DFT results

Calculations on Ga₅As₃Sb₂(100) surface (I4̄m2) (4.1 Å film) with SevenNet-l3i5 (machine-learned potential) yield a surface energy of 0.42 J/m2. With r²SCAN, we obtain for γ-Nb₄N₃ a density of states within about 0.4 eV of the Fermi level of 0.376 states/eV per atom. Calculations on the (110) surface of Ta2Ru3IrAl2 (P4mm) (8.7 Å film) with HISS yield a density of states within about 0.2 eV of the Fermi level of 0.301 states/eV per atom. Calculations on Ag₂GeSSe₂(010) surface (Cmc2₁) (7.1 Å film) with r2SCAN+rVV10 yield an electron affinity of 4.32 eV. With r2SCAN+D3(BJ), we obtain for Al substituting for Nb in Zr3NbTe8 (R-3m) (1 in 4) a lattice constant a of 7.842 Å, a lattice constant c of 20.90 Å, a mean distance from the doped site to its 6 nearest neighbours of 2.823 Å and a change in volume per atom of 0.948 %. With optB86b-vdW, we obtain for Rh₂CuAl₈ (C2/m) a density of states within about 0.4 eV of the Fermi level of 0.301 states/eV per atom. Calculations on Zr substituting for W (site 3 of 3) in Nb4W3C3N4 (P3m1) (16.7% Zr) with r²SCAN yield a density of states within about 0.4 eV of the Fermi level of 0.239 states/eV per atom. Calculations on Sc₁₀Ge₃Te₃ (P31m) with vdW-DF3-opt1 yield a density of states within about 0.4 eV of the Fermi level of 0.830 states/eV per atom. With rVV10, we obtain for nitrogen substituting for sulfur (site 3 of 5) in NbW₃S₅Te₃ (P3m1) (1 in 15) (remark: doubtful) a density of states within about 0.4 eV of the Fermi level of 0.423 states/eV per atom. With MS-PBEl, we obtain for ZrRhCuIn(110) surface (F4̄3m) (11.3 Å film) a density of states within about 0.2 eV of the Fermi level of 0.631 states/eV per atom. Calculations on Sc₃SeS₂(001) surface (Immm) (16.7 Å film) with r²SCAN yield a computed band gap of 0.00 eV. Calculations on SrRhBi(010) surface (P2₁/m) (11.3 Å film) with TM (remark: doubtful: it includes the strain energy of another functional's geometry) yield a surface energy of 1.01 J/m2.